{"compound": "Ge2SSe", "space_group": "P21/m", "method": "rev-vdW-DF2", "E_form [eV atom⁻¹]": -0.31}
{"compound": "RuNiSi4", "space_group": "C2/m, no. 12", "method": "GGA-PBE", "remark": "doubtful: it includes the strain energy of another functional's geometry", "E_form [eV atom⁻¹]": -0.37}
{"compound": "ordered Zr0.5Ti0.5O2", "space_group": "P2/c, no. 13", "method": "SevenNet-l3i5 (machine-learned potential)", "E_form [eV atom⁻¹]": -3.17, "lab value": "ZrTiO4 (Pbcn): formation enthalpy -2024.1 kJ/mol (298 K)"}
{"compound": "InS", "space_group": "P6_3/mmc, no. 194", "method": "r²SCAN", "remark": "doubtful: it includes the strain energy of another functional's geometry", "E_form [eV atom⁻¹]": -0.70, "lab value": "InS (Pnnm): formation enthalpy -138.1 kJ/mol (298.15 K)"}
{"compound": "NiAs", "space_group": "Cmc21", "method": "GGA-PBEsol", "E_form [eV atom⁻¹]": -0.33, "lab value": "NiAs (hexagonal, P63/mmc): formation enthalpy -72 kJ/mol (298 K)"}
{"compound": "ordered W0.5Mo0.5O2", "space_group": "Cmmm, no. 65", "method": "GGA-PBEsol", "E_form [eV atom⁻¹]": -1.98}
{"compound": "La2Ni5Cu5", "space_group": "Amm2", "method": "GGA-PBE", "E_form [eV atom⁻¹]": -0.25}
{"compound": "Li2H2SeO5", "space_group": "P2_1, no. 4", "method": "RPBE", "remark": "doubtful: it includes the strain energy of another functional's geometry", "E_form [eV atom⁻¹]": -1.22, "lab value": "formation enthalpy -1420 kJ/mol (single crystal, 298.15 K, solution calorimetry)"}